Relaxed structures from a DFT study of these cases:
- an O vacancy with added 2 H near the interface of Al2O3 on Ge(001)
- an O vacancy near the interface of Al2O3 on Ge(001)

They can include metastable forms and reference structures, such as a clean host or a free molecule. Learned potentials proposed many of the starting structures, and made any amorphous part.

A periodic cell (Al52Ge96H6O89), relaxed in r2SCAN:
243
Lattice="11.3521 0 0 0 11.3521 0 0.9681 0.4424 29.8057" pbc="T T T"
O 8.519 8.756 0.079
Ge 5.035 10.572 0.424
Ge 2.062 1.956 0.51
Ge 4.402 4.23 0.475
Ge 7.486 1.421 0.697
Ge 10.598 4.879 0.731
Ge 1.076 6.541 0.813
Ge 7.466 7.449 0.84
Ge 9.878 9.712 0.881
Ge 3.365 0.321 1.879
Ge 5.983 2.939 1.909
Ge 0.304 3.033 1.907
Ge 3.088 5.745 1.943
Ge 5.842 8.805 1.984
Ge 8.86 5.858 2.101
Ge 0.249 8.476 2.065
Ge 8.78 0.066 2.195
Ge 1.774 10.122 3.203
Ge 4.48 7.254 3.325
Ge 10.3 1.554 3.378
Ge 1.775 4.307 3.448
Ge 7.354 4.409 3.36
Ge 4.649 1.597 3.489
Ge 7.35 10.001 3.544
Ge 10.205 7.234 3.617
Ge 0.388 0.136 4.755
Ge 8.823 2.977 4.769
Ge 5.952 5.855 4.767
Ge 3.101 8.686 4.75
Ge 6 0.138 4.901
Ge 3.181 2.953 4.888
Ge 0.337 5.75 4.857
Ge 8.793 8.651 4.967
Ge 4.582 4.429 6.241
Ge 10.243 4.359 6.239
Ge 1.723 7.245 6.226
Ge 4.54 10.055 6.225
Ge 10.288 10.108 6.232
Ge 1.757 1.521 6.259
Ge 7.444 1.568 6.261
Ge 7.367 7.199 6.285
Ge 0.317 2.952 7.647
Ge 8.827 5.78 7.65
Ge 8.885 0.161 7.665
Ge 6.004 2.996 7.652
Ge 3.16 5.839 7.651
Ge 0.302 8.645 7.653
Ge 5.964 8.658 7.655
Ge 3.164 11.463 7.666
Ge 7.438 10.065 9.044
Ge 4.59 1.544 9.069
Ge 10.276 1.573 9.102
Ge 1.749 4.381 9.062
Ge 7.431 4.385 9.079
Ge 10.238 7.201 9.078
Ge 4.568 7.25 9.076
Ge 1.732 10.063 9.051
Ge 6.014 5.834 10.446
Ge 6.066 0.161 10.471
Ge 3.149 2.939 10.498
Ge 8.841 2.982 10.502
Ge 11.674 5.777 10.498
Ge 8.811 8.619 10.489
Ge 3.138 8.664 10.462
Ge 0.369 11.506 10.469
Ge 4.615 4.405 11.823
Ge 4.601 10.081 11.813
Ge 10.251 10.105 11.804
Ge 10.287 4.329 11.946
Ge 1.733 7.252 11.882
Ge 1.744 1.523 11.986
Ge 7.45 1.585 11.951
Ge 7.39 7.193 11.95
Ge 3.15 5.755 13.212
Ge 11.652 8.731 13.233
Ge 6.009 3.061 13.319
Ge 8.859 5.752 13.337
Ge 5.888 8.638 13.288
Ge 3.325 11.506 13.316
Ge 8.932 11.494 13.293
Ge 11.585 2.829 13.455
Ge 7.288 10.19 14.541
Ge 1.831 4.278 14.64
Ge 10.211 7.351 14.643
Ge 1.891 9.993 14.624
Ge 4.544 7.096 14.742
Ge 4.587 1.706 14.788
Ge 7.598 4.226 14.867
Ge 10.397 1.195 15.025
H 1.321 11.13 15.518
Ge 11.796 5.921 15.774
Ge 6.471 0.673 15.91
Ge 8.507 8.635 15.909
Ge 6.381 6.009 16.013
Ge 8.452 2.212 16.143
Ge 2.87 8.299 16.124
Ge 3.593 3.48 16.225
O 7.469 7.35 16.649
Ge 10.871 10.27 16.612
O 1.504 7.105 16.833
H 11.071 5.271 16.98
H 2.057 1.485 17.135
H 6.133 11.562 17.317
O 2.273 2.394 17.372
O 9.076 9.579 17.369
O 6.251 3.217 17.517
O 3.538 9.154 17.47
O 5.943 5.944 17.797
O 8.734 2.244 17.982
O 11.635 10.711 18.128
O 6.465 9.24 18.223
Al 6.608 7.462 18.542
Al 5.624 4.403 18.583
Al 1.002 6.672 18.567
O 1.839 5.049 18.727
Al 4.747 9.22 18.682
Al 7.02 2.3 18.841
Al 1.629 3.224 18.774
Al 8.364 9.393 19.038
O 11.284 3.1 19.083
O 5.748 1.208 19.221
O 10.72 6.159 19.317
O 8.146 7.604 19.376
O 1.288 8.157 19.372
Al 11.741 9.637 19.524
Al 9.78 2.18 19.567
O 5.048 7.72 19.573
O 4.441 4.693 19.807
O 10.057 9.123 19.867
O 6.774 3.865 19.966
O 4.415 10.388 19.96
O 7.693 10.611 20.117
O 8.086 1.783 20.233
Al 11.002 4.594 20.166
Al 6.004 11.253 20.246
O 2.488 3.037 20.284
Al 2.769 4.921 20.325
Al 9.76 7.404 20.338
O 10.244 0.696 20.61
O 9.594 3.74 20.713
O 1.347 10.663 20.748
O 3 6.524 21.11
Al 3.088 10.479 21.139
O 1.029 4.994 21.2
Al 5.605 4.416 21.263
Al 4.531 7.53 21.274
Al 8.516 0.318 21.38
Al 8.101 3.147 21.43
Al 11.604 0.433 21.685
O 5.636 6.143 21.684
O 11.121 7.351 21.719
O 8.737 6.941 21.816
Al 2.698 2.404 21.937
Al 1.386 6.63 21.878
O 3.486 8.977 22.029
O 6.213 11.506 22.017
O 3.416 0.661 22.059
O 4.479 3.332 22.118
O 6.225 8.515 22.13
O 0.937 1.904 22.333
Al 7.044 6.974 22.319
O 7.128 4.209 22.433
O 8.592 1.746 22.516
O 8.48 10.356 22.713
Al 4.875 0.595 23.106
Al 9.998 7.094 23.068
Al 6.738 9.874 23.139
O 11.243 10.894 23.18
O 2.518 3.253 23.553
O 1.675 6.682 23.552
Al 3.82 9.059 23.789
Al 4.235 3.471 23.888
O 5.078 10.369 23.898
O 7.369 6.44 23.983
Al 9.733 10.26 24.02
Al 0.836 2.685 24.081
Al 8.788 1.861 24.223
Al 7.07 4.581 24.178
O 10.345 5.779 24.234
O 9.971 8.452 24.181
O 4.801 1.838 24.34
O 10.245 2.881 24.412
O 4.412 7.587 24.391
O 5.26 4.782 24.572
Al 1.016 10.913 24.59
O 7.33 2.769 24.656
Al 12.098 5.921 24.714
O 2.553 10.014 24.652
O 7.122 9.126 24.855
O 8.988 11.617 24.993
O 1.28 1.232 25.076
O 12.161 4.239 25.196
Al 9.912 4.387 25.403
Al 7.629 7.475 25.398
Al 4.88 6.356 25.469
O 11.161 10.07 25.588
O 8.135 4.722 25.723
Al 10.698 8.25 25.953
Al 5.153 1.48 26.086
O 12.005 6.979 26.13
O 6.553 11.739 26.202
Al 6.409 9.982 26.299
Al 7.28 3.253 26.411
O 9.032 7.644 26.429
Al 3.226 10.145 26.379
O 3.702 0.576 26.465
O 6.323 6.895 26.488
O 2.748 3.101 26.638
O 3.75 5.882 26.736
Al 2.108 1.444 26.784
Al 8.373 11.705 26.751
O 5.61 2.997 26.858
O 8.455 2.156 27.035
Al 0.886 3.84 26.974
O 2.744 8.5 26.959
O 4.863 9.595 26.964
O 10.422 4.038 27.062
O 1.671 10.963 27.224
Al 2.127 6.828 27.275
O 7.912 9.972 27.334
O 11.929 2.172 27.516
Al 11.246 10.572 27.454
Al 3.459 4.337 27.613
O 9.976 11.751 27.57
O 10.71 8.901 27.667
Al 10.127 2.275 27.802
O 1.761 5.083 27.869
Al 8.976 8.676 27.97
Al 6.392 6.825 28.296
Al 3.869 8.605 28.437
O 6.25 5.18 28.866
O 7.994 7.462 28.91
H 5.556 10.52 28.881
O 2.614 1.358 28.967
O 2.534 7.327 28.971
Al 2.123 11.039 28.997
O 5.234 7.782 29.079
H 10.975 5.061 29.166
O 11.758 10.804 29.308
O 3.953 3.771 29.358
O 3.288 9.921 29.446
O 9.656 2.588 29.483
O 7.337 0.742 29.662

A periodic cell (Al52Ge96H6O89), relaxed in r2SCAN:
243
Lattice="11.3521 0 0 0 11.3521 0 0.9681 0.4424 29.8057" pbc="T T T"
O 8.524 8.731 0.073
Ge 5.009 10.575 0.409
Ge 2.049 1.953 0.515
Ge 4.392 4.228 0.485
Ge 7.466 1.421 0.676
Ge 10.578 4.877 0.728
Ge 1.062 6.536 0.81
Ge 7.452 7.438 0.834
Ge 9.875 9.7 0.875
Ge 3.341 0.315 1.888
Ge 5.964 2.928 1.914
Ge 0.278 3.029 1.91
Ge 3.064 5.736 1.953
Ge 5.814 8.799 1.965
Ge 8.834 5.847 2.104
Ge 0.226 8.461 2.077
Ge 8.758 0.06 2.175
Ge 1.733 10.117 3.218
Ge 4.447 7.255 3.327
Ge 10.259 1.55 3.382
Ge 7.318 4.405 3.37
Ge 4.617 1.597 3.497
Ge 1.741 4.303 3.457
Ge 7.314 10.003 3.53
Ge 10.169 7.226 3.624
Ge 0.331 0.125 4.773
Ge 8.774 2.967 4.782
Ge 5.906 5.848 4.777
Ge 3.058 8.677 4.76
Ge 5.957 0.127 4.905
Ge 3.139 2.945 4.899
Ge 0.293 5.739 4.869
Ge 8.745 8.646 4.964
Ge 10.191 4.352 6.249
Ge 1.67 7.238 6.24
Ge 4.488 10.051 6.236
Ge 1.704 1.513 6.264
Ge 7.384 1.561 6.278
Ge 4.53 4.426 6.261
Ge 7.317 7.2 6.289
Ge 10.213 10.099 6.261
Ge 8.793 0.148 7.704
Ge 0.25 2.93 7.653
Ge 5.941 2.984 7.678
Ge 3.095 5.828 7.674
Ge 8.77 5.777 7.657
Ge 5.903 8.647 7.663
Ge 11.594 8.637 7.673
Ge 3.101 11.455 7.678
Ge 4.507 1.538 9.098
Ge 10.204 1.559 9.117
Ge 1.671 4.355 9.071
Ge 7.377 4.382 9.091
Ge 10.168 7.195 9.102
Ge 4.504 7.252 9.088
Ge 1.661 10.066 9.072
Ge 7.316 10.066 9.099
Ge 5.939 5.816 10.447
Ge 3.05 2.915 10.527
Ge 8.775 2.964 10.52
Ge 11.602 5.747 10.508
Ge 8.735 8.631 10.506
Ge 3.072 8.672 10.474
Ge 11.634 11.496 10.501
Ge 5.912 11.496 10.557
Ge 4.535 4.38 11.813
Ge 1.687 7.221 11.849
Ge 7.297 7.207 11.934
Ge 10.185 10.09 11.854
Ge 1.634 1.5 12.046
Ge 7.361 1.58 11.958
Ge 10.226 4.295 11.985
Ge 4.385 10.11 11.959
Ge 3.104 5.76 13.194
Ge 11.606 8.654 13.206
Ge 5.867 2.999 13.31
Ge 8.765 5.746 13.293
Ge 5.803 8.661 13.286
Ge 8.835 11.503 13.323
Ge 11.567 2.849 13.549
Ge 3.027 11.483 13.562
Ge 10.182 7.271 14.587
Ge 7.218 10.176 14.564
Ge 1.868 4.309 14.697
Ge 4.434 7.169 14.709
Ge 7.435 4.289 14.762
Ge 4.447 1.716 14.859
Ge 1.407 9.959 14.917
Ge 9.99 1.472 15.118
Ge 11.738 5.869 15.796
Ge 8.576 8.658 15.832
Ge 6.304 0.599 15.938
Ge 6.316 6.124 15.922
Ge 2.753 8.298 16.132
Ge 7.968 2.427 16.378
Ge 3.512 3.464 16.403
O 7.537 7.361 16.578
Ge 10.935 10.847 16.55
O 1.426 7.068 16.839
H 10.983 5.205 16.966
O 9.306 9.656 17.197
H 3.207 11.2 17.21
H 2.936 0.539 17.29
O 2.248 2.541 17.31
H 5.913 11.477 17.325
O 6.485 3.193 17.453
O 3.651 8.96 17.453
O 5.978 5.968 17.712
O 8.736 2.246 18.109
O 6.59 9.249 18.147
O 11.664 10.856 18.113
Al 5.583 4.401 18.426
Al 6.722 7.454 18.484
Al 1.02 6.71 18.59
Al 4.863 9.206 18.634
Al 1.65 3.235 18.729
O 1.816 5.102 18.774
Al 8.466 9.457 18.93
Al 7.1 2.413 19.023
O 11.301 3.144 19.112
O 5.796 1.334 19.287
O 8.266 7.659 19.288
O 1.33 8.237 19.302
O 10.763 6.192 19.351
Al 11.792 9.716 19.457
Al 9.828 2.224 19.629
O 5.202 7.738 19.558
O 4.446 4.705 19.72
O 6.77 4.016 19.79
O 10.119 9.189 19.81
O 4.508 10.4 19.893
O 7.771 10.682 20.026
Al 11.094 4.627 20.199
Al 6.07 11.303 20.207
O 2.495 3.068 20.277
Al 2.8 4.94 20.31
Al 9.828 7.466 20.315
O 8.113 1.89 20.423
O 10.274 0.709 20.612
O 1.406 10.702 20.708
O 9.727 3.758 20.853
Al 5.675 4.415 21.149
O 3.066 6.562 21.085
Al 3.159 10.496 21.072
Al 4.622 7.535 21.241
O 1.094 5.036 21.261
Al 8.551 11.65 21.406
Al 11.648 0.438 21.677
Al 8.374 3.089 21.716
O 5.705 6.122 21.65
O 11.197 7.418 21.71
O 8.803 6.976 21.783
Al 2.753 2.407 21.897
Al 1.464 6.679 21.886
O 3.501 0.67 22.004
O 3.556 9.003 21.984
O 6.313 11.499 21.99
O 4.564 3.342 22.062
O 6.27 8.491 22.116
O 0.998 1.893 22.341
Al 7.11 6.957 22.285
O 7.219 4.19 22.398
O 8.795 1.632 22.651
O 8.526 10.3 22.694
Al 10.066 7.105 23.042
Al 4.951 0.593 23.062
Al 6.786 9.841 23.133
O 11.294 10.877 23.168
O 2.601 3.244 23.528
O 1.734 6.737 23.564
Al 4.321 3.465 23.827
Al 3.866 9.062 23.753
O 5.134 10.368 23.862
O 7.432 6.43 23.953
Al 9.785 10.234 23.997
Al 0.919 2.684 24.075
Al 7.118 4.584 24.148
O 10.407 5.774 24.203
O 10.019 8.438 24.184
O 4.87 1.829 24.307
Al 8.88 1.819 24.362
O 4.456 7.595 24.38
O 10.312 2.884 24.45
O 5.315 4.78 24.55
O 7.391 2.766 24.612
O 2.606 10.011 24.637
Al 1.066 10.906 24.578
Al 0.807 5.926 24.696
O 7.153 9.098 24.849
O 9.043 11.535 25.028
O 1.333 1.225 25.073
O 0.889 4.244 25.183
Al 9.961 4.405 25.397
Al 7.668 7.448 25.386
Al 4.904 6.349 25.452
O 11.23 10.053 25.592
O 8.178 4.721 25.703
Al 10.737 8.24 25.948
Al 5.201 1.459 26.061
O 12.036 6.966 26.126
O 6.598 11.711 26.195
Al 6.439 9.953 26.291
Al 7.328 3.242 26.368
O 9.069 7.619 26.421
Al 3.261 10.136 26.368
O 3.742 0.571 26.452
O 6.353 6.873 26.472
O 2.777 3.094 26.667
O 3.772 5.878 26.725
Al 2.147 1.434 26.791
O 5.68 2.963 26.838
Al 8.41 11.649 26.766
O 8.544 2.127 26.901
Al 0.924 3.835 26.963
O 2.765 8.498 26.963
O 4.89 9.582 26.957
O 10.466 4.051 27.054
O 1.71 10.957 27.232
Al 2.146 6.827 27.273
O 7.932 9.933 27.343
O 11.95 2.162 27.5
Al 11.282 10.554 27.453
Al 3.466 4.35 27.628
O 10 11.724 27.606
O 10.736 8.885 27.665
Al 10.159 2.265 27.779
O 1.779 5.085 27.875
Al 9.005 8.64 27.968
Al 6.403 6.807 28.283
Al 3.885 8.597 28.44
O 6.231 5.169 28.867
O 8.009 7.43 28.903
H 5.54 10.537 28.858
O 2.626 1.346 28.97
O 2.544 7.322 28.974
Al 2.148 11.023 29.005
O 5.255 7.774 29.069
H 10.962 5.055 29.159
O 11.785 10.777 29.314
O 9.598 2.603 29.429
O 3.95 3.765 29.368
O 3.314 9.907 29.462
O 7.313 0.746 29.643

A periodic cell (Al52Ge96H6O89, charge +1, net moment 1 μB), relaxed in r2SCAN:
243
Lattice="11.3521 0 0 0 11.3521 0 0.9681 0.4424 29.8057" pbc="T T T"
O 8.515 8.713 0.085
Ge 4.983 10.567 0.405
Ge 2.035 1.948 0.535
Ge 4.375 4.225 0.504
Ge 7.429 1.427 0.637
Ge 10.571 4.887 0.732
Ge 1.056 6.542 0.82
Ge 7.441 7.429 0.856
Ge 9.86 9.692 0.883
Ge 3.336 0.319 1.893
Ge 5.959 2.933 1.915
Ge 0.277 3.043 1.914
Ge 3.059 5.748 1.959
Ge 5.807 8.807 1.962
Ge 8.752 0.086 2.138
Ge 8.835 5.855 2.117
Ge 0.223 8.471 2.081
Ge 1.734 10.13 3.21
Ge 4.447 7.27 3.324
Ge 10.256 1.563 3.363
Ge 7.319 4.415 3.364
Ge 4.616 1.606 3.494
Ge 1.74 4.319 3.461
Ge 7.315 10.031 3.508
Ge 10.17 7.24 3.63
Ge 3.064 8.699 4.747
Ge 0.338 0.149 4.751
Ge 8.783 2.983 4.759
Ge 5.915 5.871 4.765
Ge 5.969 0.149 4.892
Ge 3.149 2.965 4.895
Ge 0.302 5.762 4.868
Ge 8.751 8.683 4.949
Ge 10.197 4.369 6.231
Ge 4.546 4.451 6.247
Ge 1.685 7.265 6.226
Ge 4.498 10.075 6.214
Ge 10.234 10.133 6.238
Ge 1.709 1.536 6.251
Ge 7.4 1.589 6.253
Ge 7.324 7.233 6.274
Ge 0.272 2.968 7.64
Ge 8.788 5.809 7.629
Ge 0.262 8.673 7.647
Ge 5.912 8.684 7.65
Ge 3.123 0.134 7.654
Ge 8.819 0.189 7.671
Ge 5.97 3.018 7.654
Ge 3.115 5.859 7.651
Ge 1.692 10.092 9.047
Ge 4.535 1.576 9.061
Ge 10.222 1.6 9.097
Ge 1.695 4.4 9.054
Ge 7.396 4.426 9.072
Ge 10.19 7.231 9.062
Ge 4.517 7.277 9.071
Ge 7.356 10.11 9.052
Ge 5.968 5.866 10.434
Ge 5.964 0.194 10.497
Ge 11.659 0.176 10.456
Ge 3.095 2.965 10.49
Ge 8.817 3.035 10.501
Ge 11.634 5.815 10.481
Ge 8.739 8.645 10.45
Ge 3.088 8.691 10.463
Ge 4.564 4.434 11.806
Ge 10.21 10.091 11.767
Ge 7.383 1.658 11.908
Ge 7.326 7.247 11.933
Ge 1.685 7.272 11.877
Ge 4.492 10.113 11.867
Ge 1.683 1.541 11.971
Ge 10.237 4.42 11.966
Ge 3.179 5.85 13.21
Ge 11.557 8.691 13.225
Ge 8.848 11.512 13.176
Ge 5.975 3.137 13.318
Ge 5.846 8.684 13.298
Ge 11.626 2.956 13.435
Ge 8.768 5.824 13.353
Ge 3.09 11.435 13.378
Ge 7.307 10.217 14.5
Ge 4.593 1.592 14.624
Ge 1.803 4.48 14.674
Ge 10.119 7.383 14.699
Ge 10.056 1.555 14.808
Ge 4.5 7.191 14.794
Ge 1.567 9.996 14.752
Ge 7.53 4.339 14.918
H 10.915 0.649 15.835
Ge 6.34 0.564 15.912
Ge 11.635 5.928 15.884
Ge 3.454 3.223 16.026
Ge 8.562 8.838 16.008
Ge 6.367 6.192 16.067
Ge 2.656 8.247 16.093
Ge 8.246 2.281 16.362
O 7.369 7.622 16.692
Ge 1.048 11.249 16.835
O 1.315 7.096 16.949
H 5.555 11.11 16.918
O 4.669 4.032 16.987
H 10.945 5.127 17.003
H 1.955 1.658 17.235
O 8.985 9.805 17.399
O 2.385 2.557 17.456
O 3.261 8.999 17.531
O 6.046 6.089 17.872
O 11.929 10.067 17.994
O 8.723 2.303 18.224
O 6.097 9.43 18.292
Al 5.302 4.619 18.49
Al 6.639 7.687 18.576
Al 1.03 6.669 18.697
O 5.97 1.128 18.806
O 1.926 5.131 18.825
Al 4.401 9.047 18.773
Al 1.679 3.355 18.859
O 11.313 3.255 19.089
Al 8.781 9.554 19.104
Al 7.16 2.266 19.156
O 10.707 6.196 19.356
O 8.2 7.854 19.386
Al 6.093 10.884 19.389
O 6.565 3.858 19.517
Al 11.98 9.516 19.638
Al 9.897 2.234 19.678
O 5.041 7.694 19.661
O 1.472 7.963 19.768
O 4.379 4.759 19.906
O 10.277 9.139 19.937
O 4.34 10.448 19.853
O 7.757 10.656 20.033
Al 11.029 4.665 20.26
O 10.457 0.761 20.421
O 2.478 3.09 20.385
Al 9.791 7.446 20.391
Al 2.763 4.975 20.517
O 8.035 1.847 20.59
O 1.449 10.66 20.786
O 9.742 3.683 20.908
Al 5.707 4.341 21.16
Al 3.19 10.518 21.195
O 1.043 5.152 21.252
O 3.128 6.498 21.358
Al 4.641 7.483 21.409
O 5.783 6.052 21.642
Al 8.116 11.585 21.615
Al 11.61 0.433 21.677
O 11.098 7.439 21.738
Al 1.434 6.875 21.821
O 8.782 6.879 21.796
Al 8.487 2.967 21.896
Al 2.779 2.351 21.969
O 3.543 8.994 22.041
O 3.542 0.664 22.098
O 4.635 3.251 22.099
O 6.213 8.427 22.174
O 6.418 11.463 22.236
O 7.266 4.13 22.327
Al 7.117 6.928 22.317
O 1.018 1.854 22.379
O 8.917 1.472 22.735
O 8.486 10.134 22.698
Al 10.038 7.064 23.085
Al 4.993 0.547 23.159
Al 6.724 9.78 23.218
O 11.274 10.84 23.166
O 2.628 3.244 23.543
O 1.578 6.903 23.538
Al 3.8 9.006 23.82
Al 4.355 3.414 23.862
O 5.072 10.295 23.943
O 7.447 6.393 23.968
Al 9.765 10.165 23.961
Al 0.933 2.668 24.094
Al 7.131 4.554 24.108
O 10.398 5.726 24.201
O 9.989 8.39 24.225
O 4.867 1.791 24.388
O 10.334 2.867 24.432
O 4.415 7.508 24.363
Al 8.922 1.75 24.48
O 7.411 2.744 24.517
O 5.342 4.741 24.555
Al 1.036 10.886 24.591
Al 0.807 5.937 24.671
O 2.568 9.988 24.677
O 7.114 9.028 24.898
O 9.035 11.414 25.031
O 1.337 1.205 25.088
O 0.919 4.249 25.17
Al 9.967 4.385 25.385
Al 7.674 7.394 25.424
Al 4.902 6.301 25.471
O 11.236 10.013 25.618
O 8.182 4.68 25.674
Al 10.738 8.212 25.972
Al 5.21 1.409 26.128
O 12.026 6.929 26.137
O 6.606 11.651 26.225
Al 7.355 3.194 26.299
Al 6.419 9.893 26.335
Al 3.233 10.121 26.4
O 3.74 0.545 26.511
O 6.345 6.827 26.493
O 9.075 7.561 26.457
O 8.642 2.059 26.651
O 2.783 3.08 26.695
O 3.756 5.851 26.737
Al 2.147 1.417 26.814
Al 8.419 11.554 26.756
O 5.759 2.897 26.865
Al 0.919 3.827 26.955
O 10.466 4.031 27.034
O 2.742 8.477 26.977
O 4.863 9.547 26.988
Al 2.126 6.81 27.284
O 1.699 10.945 27.256
O 7.923 9.868 27.37
O 11.941 2.147 27.487
Al 11.277 10.52 27.47
O 9.982 11.688 27.629
Al 10.156 2.234 27.725
Al 3.427 4.351 27.67
O 10.736 8.85 27.689
O 1.751 5.07 27.894
Al 9.009 8.588 27.996
Al 6.396 6.781 28.308
Al 3.878 8.575 28.453
O 6.204 5.147 28.88
O 8.005 7.39 28.934
H 5.503 10.53 28.859
O 2.598 1.338 28.996
O 2.553 7.29 28.984
Al 2.137 11.009 29.027
O 5.256 7.764 29.086
H 10.942 5.053 29.171
O 9.46 2.624 29.302
O 11.774 10.76 29.324
O 3.933 3.758 29.388
O 3.296 9.883 29.477
O 7.277 0.74 29.626
